DFT results

formula & system & functional & remark & result \\
\hline
Si(100)-p(2×2) (clean, buckled dimers) & band of the rock of CH3 bonded to N (mixed with the rock of CH3 bonded to C; rock of CH2 bonded to C and N; the higher in wavenumber of 2 such; 3 modes per cell) at the reacting site after the step Hf(NEtMe)4 → Hf(NEtMe)3* + NEtMe*, cell area 1.2 nm² & DFT (PBEsol) & not checked against measurements; the product may have lower forms; rough, from few k-points & infrared intensity (per cell, summed over both in-plane directions) 42 km/mol \\
hydroxylated monoclinic HfO2(001), with 7.6 bridging OH per nm² & band of the bend of OH bonded to two Hf (the 2nd highest in wavenumber of 3 such; one mode per cell) at the reacting site before the step O-H* + SiMe3(NMe2) → O-SiMe3* + HNMe2, 1.1 nm² cell & DFT (PBEsol) & not checked against measurements & infrared intensity (per cell, field normal to the surface) 0.1 km/mol \\
2×1-reconstructed (100) face of germanium with one hydrogen atom chemisorbed on every dimer atom & band of the symmetric C-H stretch of CH3 bonded to C (3 modes per cell) at the reacting site after the step Ge-H* + Hf(NEtMe)4 → Ge-Hf(NEtMe)3* + HNEtMe, cell area 1.3 nm² & DFT (PBEsol) & not checked against measurements; the product may have lower forms & infrared intensity (per cell, field normal to the surface) 32 km/mol \\
β-Si3N4(0001) with surface densities of 6.0 nm⁻² for NH2 and 6.0 nm⁻² for NH & band of the wag of NH2 bonded to two Si (one mode per cell) at the reacting site after the step N-H* + MoF6 → N-MoF5* + HF, cell area 1.5 nm² & DFT (PBEsol) & not checked against measurements; the product may have lower forms & infrared intensity (per cell, field normal to the surface) 8.5 km/mol \\